Computed values

HSE06 on r²SCAN geometries predicts that a Ga atom (bonded to 4 O; 3.53 Å from the defect) at an O vacancy holding one H (charge +1; as H on metal; the missing O was bonded to 2 Ga and 1 Zn; nearest metals Ga at 1.8 Å, Zn at 2.0 Å, Ga at 3.1 Å, Ga at 3.5 Å and Zn at 3.6 Å) in a-GaZnO (Ga:Zn = 1:1) (remark: such values missed their lab check; a learned potential made the glass; the sign means little, as η is near 1) has a C_Q (e²qQ/h) of ⁷¹Ga of -8.1 MHz.
HSE06 on r²SCAN geometries predicts that a Ga atom (bonded to 4 O at 1.83 to 1.89 Å) in a-InGaO (In:Ga = 1:5) (pristine, quenched model 7) (remark: such values missed their lab check; a learned potential made the glass) has a C_Q (e²qQ/h) of ⁷¹Ga of -15.5 MHz.
LAK on r²SCAN geometries gives a Ga atom (with a share of the trapped electrons; neighbours O at 1.87, 1.91 and 1.91 Å; nearest metal Ga at 2.52 Å; 2.47 Å from the defect) at interstitial H (charge -1; as a hydroxyl; nearest metals Zn at 2.3 Å, Ga at 2.5 Å, Ga at 3.1 Å, Zn at 3.4 Å and Ga at 3.4 Å) in a-GaZnO (Ga:Zn = 2:1) (remark: such values missed their lab check; a learned potential made the glass; metals trap two of the electrons) a C_Q (e²qQ/h) of ⁷¹Ga of -18.2 MHz and an EFG asymmetry parameter η of 0.55.
HSE06 on r²SCAN geometries predicts that a Ga atom (bonded to 5 O at 1.83 to 2.22 Å) in Ga$_{2}$O$_{3}$ (amorphous) (pristine, quenched model 8) (remark: such values missed their lab check; a learned potential made the glass) has a C_Q (e²qQ/h) of ⁷¹Ga of 22.2 MHz.
HSE06 on r²SCAN geometries gives a Ga atom (bonded to 4 O at 1.81 to 1.89 Å) in amorphous indium gallium zinc oxide with an atomic ratio of In:Ga:Zn = 1:4:1 (pristine, quenched model 7) (remark: such values missed their lab check; a learned potential made the glass) a C_Q (e²qQ/h) of ⁷¹Ga of 12.4 MHz.
DFT-r2SCAN predicts that a Ga atom (bonded to 5 O; 3.71 Å from the defect) at an O vacancy holding one H (charge -1; as H on metal; the missing O was bonded to 2 In and 2 Ga; nearest metals In at 1.9 Å, Ga at 1.9 Å, Ga at 2.1 Å, In at 2.6 Å and Ga at 3.5 Å) in a-InGaO (In:Ga = 2:1) (remark: such values missed their lab check; a learned potential made the glass; metals trap two of the electrons, and in HSE06 such forms are almost never as stable as charge +1) has a C_Q (e²qQ/h) of ⁷¹Ga of 27.2 MHz and an EFG asymmetry parameter η of 0.53.
HSE06 on r²SCAN geometries predicts that a Ga atom (with a share of the trapped electrons; neighbours O at 1.78, 1.96 and 2.01 Å; nearest metal Ga at 2.38 Å; 3.2 Å from the defect) at interstitial H (charge -1; as a hydroxyl; nearest metals Ga at 2.4 Å, Ga at 2.5 Å, Ga at 2.9 Å, Ga at 3.0 Å and Ga at 3.2 Å) in amorphous Ga-Zn oxide (Ga:Zn = 5:1) (remark: such values missed their lab check; a learned potential made the glass; metals trap two of the electrons; includes a lasting rearrangement of the glass) has a C_Q (e²qQ/h) of ⁷¹Ga of -42.9 MHz and an EFG asymmetry parameter η of 0.30.
HSE06 on r²SCAN geometries gives a Ga atom (bonded to 4 O at 1.81 to 1.88 Å) in amorphous indium gallium zinc oxide with an atomic ratio of In:Ga:Zn = 2:1:3 (pristine, quenched model 7) (remark: such values missed their lab check; a learned potential made the glass) a C_Q (e²qQ/h) of ⁷¹Ga of -16.3 MHz.
DFT-r2SCAN predicts that a Ga atom (bonded to 4 O; 3.99 Å from the defect) at interstitial H (charge +1; as a hydroxyl; nearest metals Ga at 2.6 Å, In at 2.7 Å, In at 2.7 Å, Zn at 3.2 Å and Ga at 3.2 Å) in amorphous indium gallium zinc oxide with an atomic ratio of In:Ga:Zn = 2:3:1 (remark: such values missed their lab check; a learned potential made the glass; includes a lasting rearrangement of the glass) has a C_Q (e²qQ/h) of ⁷¹Ga of -11.7 MHz and an EFG asymmetry parameter η of 0.22.
DFT-r2SCAN predicts that a Ga atom (bonded to 6 O at 1.91 to 2.17 Å) in a-InGaO (In:Ga = 1:2) (pristine, quenched model 4) (remark: such values missed their lab check; a learned potential made the glass) has a C_Q (e²qQ/h) of ⁷¹Ga of -6.3 MHz and an EFG asymmetry parameter η of 0.81.
HSE06 on r²SCAN geometries gives a Ga atom (bonded to 4 O; 3.54 Å from the defect) at an O vacancy (charge +2; the missing O was bonded to 2 In and 1 Ga; nearest metals Ga at 2.1 Å, In at 2.5 Å, In at 2.7 Å, In at 3.1 Å and In at 3.2 Å) in amorphous In-Ga oxide (In:Ga = 3:1) (remark: such values missed their lab check; a learned potential made the glass) a C_Q (e²qQ/h) of ⁷¹Ga of 25.3 MHz.
HSE06 on r²SCAN geometries predicts that a Ga atom (bonded to 4 O; 3.88 Å from the defect) at an O vacancy (charge 0; the missing O was bonded to 1 In and 2 Ga; nearest metals Ga at 1.8 Å, In at 1.8 Å, Ga at 2.8 Å, Ga at 3.3 Å and Zn at 3.3 Å) in amorphous In-Ga-Zn oxide (In:Ga:Zn = 1:3:2) (remark: such values missed their lab check; a learned potential made the glass) has a C_Q (e²qQ/h) of ⁷¹Ga of 20.8 MHz.
DFT-r2SCAN predicts that a Ga atom (bonded to 5 O; 3.42 Å from the defect) at interstitial H (charge -1; as H on metal; nearest metals In at 1.8 Å, Ga at 2.5 Å, Zn at 2.7 Å, In at 3.0 Å and Ga at 3.1 Å) in amorphous indium gallium zinc oxide with an atomic ratio of In:Ga:Zn = 3:2:1 (remark: such values missed their lab check; a learned potential made the glass; usually not the lowest form at this charge; the sign means little, as η is near 1) has a C_Q (e²qQ/h) of ⁷¹Ga of 29.3 MHz and an EFG asymmetry parameter η of 1.
DFT-r2SCAN gives a Ga atom (bonded to 4 O; 3.05 Å from the defect) at an O vacancy (charge +2; the missing O was bonded to 1 Ga and 3 Zn; nearest metals Zn at 2.5 Å, Zn at 2.7 Å, Zn at 2.8 Å, Zn at 2.9 Å and Ga at 3.0 Å) in a-GaZnO (Ga:Zn = 1:2) (remark: such values missed their lab check; a learned potential made the glass; includes a lasting rearrangement of the glass) a C_Q (e²qQ/h) of ⁷¹Ga of 18.0 MHz and an EFG asymmetry parameter η of 0.43.
LAK on r²SCAN geometries predicts that a Ga atom (bonded to 4 O; 3.32 Å from the defect) at an O vacancy holding one H (charge +1; as H on metal; the missing O was bonded to 4 Zn; nearest metals Zn at 2.0 Å, Zn at 2.0 Å, Zn at 2.9 Å, Zn at 2.9 Å and Zn at 3.3 Å) in amorphous In-Ga-Zn oxide (In:Ga:Zn = 1:3:6) (remark: such values missed their lab check; a learned potential made the glass) has a C_Q (e²qQ/h) of ⁷¹Ga of 17.7 MHz.
HSE06 on r²SCAN geometries gives a Ga atom (with a share of the trapped electrons; neighbours O at 1.84, 1.89 and 1.93 Å; nearest metal Ga at 2.44 Å; 1.74 Å from the defect) at an O vacancy holding one H (charge -1; as H on metal; the missing O was bonded to 2 Ga and 1 Zn; nearest metals Ga at 1.5 Å, Ga at 1.7 Å, Zn at 2.1 Å, Zn at 3.2 Å and Zn at 3.4 Å) in amorphous indium gallium zinc oxide with an atomic ratio of In:Ga:Zn = 1:1:2 (remark: such values missed their lab check; a learned potential made the glass; metals trap two of the electrons, and in HSE06 such forms are almost never as stable as charge +1; the sign means little, as η is near 1) a C_Q (e²qQ/h) of ⁷¹Ga of 15.7 MHz and an EFG asymmetry parameter η of 0.86.